Computed values

crystal  space group  system  observed  theory  remark  result
SiGe₇  #215  ε_biax = -1.5% in the (001) plane  -  SevenNet-l3i5 (machine-learned potential)  -  energy relative to the unstrained structure 3.512 meV atom⁻¹; ⟨σ_∥⟩ (tension positive) -1.630 GPa
NiTiSb  #216  with the lattice vectors of NiMnSb  -  DFT-PBEsol  -  min. optical phonon freq. at Γ (imag. as negative) 226.1 cm^-1
ScInN₂  #166  ε_biax = +2% in the (0001) plane  -  LAK  -  energy relative to the unstrained structure 12.72 meV atom⁻¹; ⟨σ_∥⟩ (tension positive) 8.497 GPa
Ge₃Si₅C₄  #6  ε_biax = +2.4% in the (100) plane  -  DFT-PBE  doubtful  energy relative to the unstrained structure 7.818 meV atom⁻¹
MgCuGaAl₃O₈  #160  -  -  MACE-MPA-0 (machine-learned potential)  -  E_f -2.56 eV/atom
VReS₂Te₂  #6  -  -  DFT-PBE  -  density of states within about 0.4 eV of the Fermi energy 0.495 states/eV per atom
In₂ScGaO₆  #146  -0.8% uniaxial strain parallel to [112̄0]  -  DFT-PBE  -  average transverse strain 0.274 %
MnFe₂Co  #156  -  -  MEAM (force field)  -  min. optical phonon freq. at Γ (imag. as negative) 89.22 cm^-1
lonsdaleite (C)  #194  ε_biax = +0.8% in the (0001) plane  unstrained C (diamond, Fd-3m): smallest direct gap = 7.4 eV (300 K)  PBE0@PBE  -  calculated direct band gap 6.825 eV
wurtzite CdS  #186  ε_biax = -1.5% in the (0001) plane  -  Stillinger-Weber (force field)  -  energy relative to the unstrained structure 4.953 meV atom⁻¹; ⟨σ_∥⟩ (tension positive) -2.178 GPa
Fe₂Co₃Ni₃  #99  -  -  EAM (force field)  without LO-TO splitting  maximum zone-center phonon frequency (no LO-TO splitting) 310 cm^-1
TiTaO4  Pmn21  -2% biaxial strain in the (100) plane  -  LAK  -  calculated electronic band gap 0.00 eV
Al₃P₂As  #156  -  -  PET-OMAD-S (machine-learned potential)  -  compression modulus 78 GPa
MgCdGeSiO6  R3  -  -  DFT-PBEsol  -  average electron effective mass 0.30 m_e
AlOCl  #59  +2% uniaxial strain parallel to [100]  -  PBE+D2  -  calculated electronic band gap 5.62 eV
InGa₂Al₂P₅  #160  -  -  RPBE  doubtful  average electron effective mass 0.15 m_e
CsSrBr₃  #1  -  -  revPBE+D3(BJ)  -  average electron effective mass 0.38 m_e
InAgSi₂O₆  #121  -  -  DFT-PBE  -  calculated direct band gap 1.110 eV
MgCdZnTe₃  #156  -  -  WC  -  mean atomic volume 31.6 A^3/atom
CdI2-type PtSe₂  -  +2% uniaxial strain parallel to [0001]  -  PBE+D3(BJ)  -  min. optical phonon freq. at Γ (imag. as negative) 161.2 cm^-1
As2Se3  -  sheet  -  HSE06@PBE  -  IP 5.41 eV
CeB₅C  #99  -  -  MACE-MPA-0 (machine-learned potential)  -  compression modulus 214 GPa
FeCoB₂  #31  ε_biax = +1% in the (001) plane  -  DFT-PBE  -  density of states within about 0.2 eV of the Fermi energy 0.609 states/eV per atom; spin polarization ratio near the Fermi energy -67.18 %; maximum spin magnetic moment on a single atom 1.188 Bohr magnetons
Si₅C₄Ge  #119  +1.5% uniaxial deformation along [001], cell otherwise fixed  -  DFT (LDA)  -  calculated electronic band gap 0.00 eV